crystal & case & functional & remark & defect level (+2/0) above E$_V$ of a-InGa$_3$Zn$_2$O$_8$ [eV] & trap level (+2/0) below E$_C$ of a-InGa$_3$Zn$_2$O$_8$ [eV] & defect level (+2/0) above E$_V$ of a-HfO$_2$ [eV] & trap level (+2/0) below E$_C$ of a-HfO$_2$ [eV] & defect level (0/-2) above E$_V$ of a-InGa$_3$Zn$_2$O$_8$ [eV] & trap level (0/-2) below E$_C$ of a-InGa$_3$Zn$_2$O$_8$ [eV] \\
\hline
Zn substituting for Hf near the a-HfO$_2$/a-InGa$_3$Zn$_2$O$_8$ interface & within a-HfO$_2$, 2.5 Å beyond interface 2, first shell of 6 O & hybrid DFT (HSE06) & one site in one model; includes a wider rearrangement of the stack; involves a charge at which the stack's own anions bond to each other; not converged with the cell's size; this method missed its lab check & 1.26 & 1.60 & 1.18 & 4.37 & 1.76 & 1.10 \\